DFT results

r²SCAN+D4 gives B3GaN4 in Imm2 (under 2 GPa pressure) a calculated electronic band gap of 1.68 eV.

HSE06 predicts that Pd2S3 in R-3 has a DOS within ~0.2 eV of E_F of 0.234 states/eV per atom.